Computed values

When aniline adsorbed on methylated amorphous SiO2 (a model of SiOCH), with 2.8 Si-CH3 and 1.4 OH per nm² (1.45 nm² cell) is calculated with HSE06-D3(BJ)//r²SCAN+rVV10 (remark: not checked against measurements; one patch of a glass that a learned potential made; the slab may have a lower form), the molecular E<sub>ads</sub>, negative for exothermic adsorption is -1.05 eV.

When (cyclopentadienyl)tris(dimethylamido)hafnium adsorbed on a full inhibitor layer of methanethiol (bound by MeSH + OH* → CH3S* + H2O; 3.3 per nm²), less one molecule per cell, on amorphous HfO2 with 6.7 OH per nm² (1.19 nm² cell) is calculated with r²SCAN+rVV10 (remark: not checked against measurements; one patch of a glass that a learned potential made), the molecular E<sub>ads</sub>, negative for exothermic adsorption is -1.23 eV.

We ran RPBE//r²SCAN+rVV10 on benzenethiol adsorbed on Ru(0001) (clean surface) (A = 1.01 nm² per cell) (remark: not checked against measurements) and found that its molecular E<sub>ads</sub>, negative for exothermic adsorption is -0.87 eV.

We ran ωB97M-V//r²SCAN+rVV10 on tricarbonyl(cycloheptatriene)molybdenum adsorbed on a full inhibitor layer of acetic acid (bound by AcOH + OH* → C2H3O2* + H2O; 5.4 per nm²), less one molecule per cell, on amorphous Al<sub>2</sub>O<sub>3</sub> with 7.2 OH per 100 Å² of surface (A = 1.11 nm² per cell) (remark: not checked against measurements; one patch of a glass that a learned potential made; the reference layer relaxed to a lower form; the slab has a lower form) and found that its molecular E<sub>ads</sub>, negative for exothermic adsorption is -0.97 eV.

When MoCl5 adsorbed on a full inhibitor layer of pivalic acid (bound by tBuCOOH + NH2* → C5H9O2* + NH3; 3.4 per nm²) on non-crystalline Si<sub>3</sub>N<sub>4</sub> with 4.3 surface NH<sub>2</sub> and 4.3 surface NH per square nanometer (A = 1.16 nm² per cell) is calculated with optB88-vdW//r²SCAN+rVV10 (remark: not checked against measurements; one patch of a glass that a learned potential made; the slab has a lower form), the molecular E<sub>ads</sub>, negative for exothermic adsorption is -0.70 eV.

We ran rev-vdW-DF2//r²SCAN+rVV10 on Mo(CO)6 adsorbed on a full inhibitor layer of isopropanol (bound by iPrOH → C3H7O* + ½ H2; 4.0 per nm²), less one molecule per cell, on W(110) (clean surface) (A = 1.48 nm² per cell) (remark: not checked against measurements; it binds more strongly between the inhibitors) and found that its molecular E<sub>ads</sub>, negative for exothermic adsorption is -0.26 eV.

We ran rev-vdW-DF2//r²SCAN+rVV10 on dicarbonyl(methylcyclopentadienyl)(nitrosyl)molybdenum adsorbed on a full inhibitor layer of acetylacetone (enol) (bound by Hacac → C5H7O2* + ½ H2; 3.3 per nm²) on Mo(110) (clean surface) (A = 1.54 nm² per cell) (remark: not checked against measurements) and found that its molecular E<sub>ads</sub>, negative for exothermic adsorption is -0.54 eV.

We ran rev-vdW-DF2//r²SCAN+rVV10 on tricarbonyl(trimethylenemethane)ruthenium adsorbed on a full inhibitor layer of acetylacetone (enol) (bound by Hacac → C5H7O2* + ½ H2; 3.4 per nm²), less one molecule per cell, on bare TiN(100) (1.78 nm² cell) (remark: not checked against measurements; its electronic state is in doubt) and found that its molecular E<sub>ads</sub>, negative for exothermic adsorption is -0.32 eV.

When dicarbonyl(methylcyclopentadienyl)(nitrosyl)molybdenum adsorbed on Cu(111) (clean surface) (A = 0.88 nm² per cell) is calculated with r²SCAN+rVV10, the molecular E<sub>ads</sub>, negative for exothermic adsorption is -1.28 eV.

When H2O adsorbed on a full inhibitor layer of acetylacetone (enol) (bound by Hacac + OH* → C5H7O2* + H2O; 2.8 per nm²) on Cu<sub>2</sub>O(100) with a bridging OH density of 5.6 nm⁻², as a model of the native oxide on Cu (A = 1.43 nm² per cell) is calculated with r²SCAN+rVV10 (remark: this method missed its lab check on layers' densities and losses), the molecular E<sub>ads</sub>, negative for exothermic adsorption is -0.54 eV.

We ran rev-vdW-DF2//r²SCAN+rVV10 on butanethiol adsorbed on Co(0001) (clean surface) (A = 0.84 nm² per cell) (remark: this method missed its lab check on desorption) and found that its molecular E<sub>ads</sub>, negative for exothermic adsorption is -1.40 eV.